We ran r²SCAN on CsRbCdPb (P2_1/m) and found that its m*_DOS (electrons) is 0.67 m_0, its conduction band effective density of states Nc at 300 K is 1.4e+19 cm^-3, its energy distance from the lowest conduction band to the next is 0.21 eV, its hole eff. mass is 2.0 m_0, its density-of-states mass md* for holes is 5.1 m_0 and its effective density of states for holes at T = 300 K is 2.9e+20 cm^-3.